Computed values

Within DFT (LDA), the MnP-type RuP (100) surface (t_film = 11.0 Å) is found to have a density of states within about 0.2 eV of the Fermi level of 0.720 states/eV per atom.

BiNa2SbSe4 (Imma, No. 74) was studied in PBE+rVV10L (remark: doubtful: it includes the strain energy of another functional's geometry), where its energy of mixing from NaBiSe2 and NaSbSe2 in the Fd-3m structure equals 1.059 meV/atom.